DFT results

[RPBE] diffusion of the pair of substitutional C and a vacancy on N sites along the Σ13 (510)[001] symmetric tilt grain boundary in rock-salt TiN (remark: not checked against measurements): defect segregation energy with respect to bulk TiN (negative = bound) = -0.12 eV